{"formula": "θ-Al2O3", "sg": "C2/m", "case": "interstitial Zn, in the lowest form on its migration path", "xc": "DFT-PBEsol", "remark": "not checked against measurements", "charge-state +2 relaxation volume, Fermi level pinned to the valence band edge [Å3]": 13.6, "relaxation volume in charge state +2 with the Fermi level at the conduction band minimum [Å3]": 28.0}
{"formula": "low quartz (SiO₂)", "case": "Ge–Cu defect pair (Ge_Si–Cuᵢ), lowest formation energy configuration for each q", "xc": "HSEsol", "remark": "not checked against measurements", "charge-state +2 relaxation volume, Fermi level pinned to the valence band edge [Å3]": 0.5, "relaxation volume in charge state +2 with the Fermi level at the conduction band minimum [Å3]": 33.9}
{"formula": "monoclinic HfO₂", "sg": "P2₁/c, monoclinic", "case": "Ca–Ti defect pair (Ca_Hf–Ti_Hf), lowest formation energy configuration for each q", "xc": "DD-r²SCAN", "remark": "not checked against measurements", "charge-state -2 relaxation volume, Fermi level pinned to the valence band edge [Å3]": 6.8, "relaxation volume in charge state -2 with the Fermi level at the conduction band minimum [Å3]": 4.3, "biaxial strain coefficient of the formation energy ((001) plane, tensile strain positive) in charge state -2, Fermi energy at the valence-band maximum [meV/%]": -83, "slope of defect formation energy vs. tensile strain, uniaxial stress along [100], charge -2, Fermi level at the valence band edge [meV/%]": -117}
{"formula": "W₅Si₃", "sg": "I4/mcm, tetragonal", "case": "N at a vacancy of W near W on Si's site, replacing one 8h Si atom", "xc": "DFT (r2SCAN)", "defect relaxation volume (192-site supercell) [Å3]": 1.8, "d_min(defect–W) [Å]": 1.95, "net atomic charge of the N defect atom from Bader analysis [e]": -1.40}
{"formula": "sinoite (Si₂N₂O)", "case": "oxygen–silicon divacancy (V_O–V_Si), lowest formation energy configuration for each q", "xc": "DFT (r2SCAN)", "remark": "not checked against measurements", "charge-state -2 relaxation volume, Fermi level pinned to the valence band edge [Å3]": 11.9, "relaxation volume in charge state -2 with the Fermi level at the conduction band minimum [Å3]": -9.4, "biaxial strain coefficient of the formation energy ((001) plane, tensile strain positive) in charge state -2, Fermi energy at the valence-band maximum [meV/%]": -126, "slope of defect formation energy vs. tensile strain, uniaxial stress along [100], charge -2, Fermi level at the valence band edge [meV/%]": 0}
{"formula": "diamond cubic Si", "case": "Zn–H defect pair (Zn_Si–Hᵢ), lowest formation energy configuration for each q", "xc": "DFT (r2SCAN)", "defect relaxation volume for q = 0 [Å3]": 9.9, "biaxial strain coefficient of the defect formation energy ((001) plane, tensile positive), lowest value over all orientations, charge state 0 [meV/%]": -84, "max. slope of formation energy vs. (001) biaxial tensile strain across orientational variants of the defect, charge 0 [meV/%]": -71, "rate of change of the formation energy with uniaxial-stress tensile strain along [110], q = 0, lowest value over orientations [meV/%]": -67, "strain sensitivity of the defect formation energy under [110] uniaxial tensile stress, signed maximum over orientations (q = 0) [meV/%]": 1}
{"formula": "cubic diamond (C)", "case": "Be–Be defect pair (Be_C–Be_C), lowest formation energy configuration for each q", "xc": "hybrid DFT (HSE06)", "charge-state -1 relaxation volume, Fermi level pinned to the valence band edge [Å3]": 6.8, "relaxation volume in charge state -1 with the Fermi level at the conduction band minimum [Å3]": 5.9, "(dE_f/dε_∥)_min over orientations, (001) biaxial strain, tension positive, q = -1, E_F = E_VBM [meV/%]": -378, "upper bound over defect orientations of the formation energy change per unit tensile biaxial strain in the (001) plane, charge -1, Fermi level at VBM [meV/%]": -338, "lowest slope of formation energy vs. tensile strain among defect orientations, uniaxial stress along [110], charge -1, Fermi level at the valence band maximum [meV/%]": -304, "max. dE_f/dε over orientations (uniaxial stress ∥ [110], tensile ε > 0, q = -1, E_F = E_VBM) [meV/%]": -70}
{"formula": "cubic BAs", "sg": "F4̄3m, cubic", "case": "As–vacancy defect pair (As_B–V_B), lowest formation energy configuration for each q", "xc": "DFT (r2SCAN)", "remark": "the spin is unsure; not checked against measurements", "charge-state +1 relaxation volume, Fermi level pinned to the valence band edge [Å3]": 14.6, "relaxation volume in charge state +1 with the Fermi level at the conduction band minimum [Å3]": 13.5, "(dE_f/dε_∥)_min over orientations, (001) biaxial strain, tension positive, q = +1, E_F = E_VBM [meV/%]": -237, "upper bound over defect orientations of the formation energy change per unit tensile biaxial strain in the (001) plane, charge +1, Fermi level at VBM [meV/%]": -118, "lowest slope of formation energy vs. tensile strain among defect orientations, uniaxial stress along [110], charge +1, Fermi level at the valence band maximum [meV/%]": -124, "max. dE_f/dε over orientations (uniaxial stress ∥ [110], tensile ε > 0, q = +1, E_F = E_VBM) [meV/%]": -56}
{"formula": "4H-SiC", "case": "B–Ge defect pair (B_C–Ge_Si), lowest formation energy configuration for each q", "xc": "DFT (r2SCAN)", "remark": "not checked against measurements", "defect relaxation volume for q = 0 [Å3]": 7.6, "slope of the defect formation energy versus biaxial strain in the (001) plane (tensile positive) for charge state 0 [meV/%]": -156, "rate of change of the formation energy with uniaxial-stress tensile strain along [100], q = 0, lowest value over orientations [meV/%]": -102, "strain sensitivity of the defect formation energy under [100] uniaxial tensile stress, signed maximum over orientations (q = 0) [meV/%]": -9}
{"formula": "cubic Y2O3", "sg": "Ia-3", "case": "Fe on Y's site next to a vacancy of Y, in the lowest form on its migration path", "xc": "DFT (r2SCAN)", "remark": "a rival form or path lies close; an unsure charge correction; not checked against measurements", "charge-state -3 relaxation volume, Fermi level pinned to the valence band edge [Å3]": 3.9, "relaxation volume in charge state -3 with the Fermi level at the conduction band minimum [Å3]": -9.2}
{"formula": "zinc-blende InP", "sg": "F-43m", "case": "Nb on In's site, in its lowest form at each charge", "xc": "hybrid DFT (HSE06)", "charge-state +1 relaxation volume, Fermi level pinned to the valence band edge [Å3]": -2.7, "relaxation volume in charge state +1 with the Fermi level at the conduction band minimum [Å3]": 11.5, "(dE_f/dε_∥)_min over orientations, (001) biaxial strain, tension positive, q = +1, E_F = E_VBM [meV/%]": 4, "upper bound over defect orientations of the formation energy change per unit tensile biaxial strain in the (001) plane, charge +1, Fermi level at VBM [meV/%]": 24, "lowest slope of formation energy vs. tensile strain among defect orientations, uniaxial stress along [110], charge +1, Fermi level at the valence band maximum [meV/%]": 2, "max. dE_f/dε over orientations (uniaxial stress ∥ [110], tensile ε > 0, q = +1, E_F = E_VBM) [meV/%]": 12}
{"formula": "zinc-blende GaAs", "sg": "F4̄3m, cubic", "case": "Si–Zn defect pair (Si_Ga–Zn_Ga), lowest formation energy configuration for each q", "xc": "DD-r²SCAN", "defect relaxation volume for q = 0 [Å3]": -4.1, "biaxial strain coefficient of the defect formation energy ((001) plane, tensile positive), lowest value over all orientations, charge state 0 [meV/%]": 19, "max. slope of formation energy vs. (001) biaxial tensile strain across orientational variants of the defect, charge 0 [meV/%]": 23, "rate of change of the formation energy with uniaxial-stress tensile strain along [110], q = 0, lowest value over orientations [meV/%]": 9, "strain sensitivity of the defect formation energy under [110] uniaxial tensile stress, signed maximum over orientations (q = 0) [meV/%]": 12}
{"formula": "monoclinic ZrO₂", "case": "Mg–Y defect pair (Mg_Zr–Y_Zr), lowest formation energy configuration for each q", "xc": "DFT (r2SCAN)", "remark": "not checked against measurements", "defect relaxation volume for q = 0 [Å3]": 6.8}
{"formula": "diamond-cubic Ge", "sg": "Fd3̄m, cubic", "case": "Al–As defect pair (Al_Ge–As_Ge), lowest formation energy configuration for each q", "xc": "hybrid DFT (HSE06)", "defect relaxation volume for q = 0 [Å3]": 2.6, "slope of the defect formation energy versus biaxial strain in the (001) plane (tensile positive) for charge state 0 [meV/%]": -15, "rate of change of the formation energy with uniaxial-stress tensile strain along [110], q = 0, lowest value over orientations [meV/%]": -9, "strain sensitivity of the defect formation energy under [110] uniaxial tensile stress, signed maximum over orientations (q = 0) [meV/%]": -6}
{"formula": "zinc-blende GaP", "case": "Sc replacing Ga, lowest formation energy configuration for each q", "xc": "hybrid DFT (HSE06)", "remark": "not checked against measurements", "defect relaxation volume for q = 0 [Å3]": 11.5, "slope of the defect formation energy versus biaxial strain in the (001) plane (tensile positive) for charge state 0 [meV/%]": -72, "strain coefficient of the formation energy for uniaxial stress along [110], tension positive, charge state q = 0 [meV/%]": -35}
{"formula": "β-Si₃N₄", "case": "C–C defect pair (C_N–C_Si), lowest formation energy configuration for each q", "xc": "DD-r²SCAN", "remark": "not checked against measurements", "defect relaxation volume for q = 0 [Å3]": -7.2}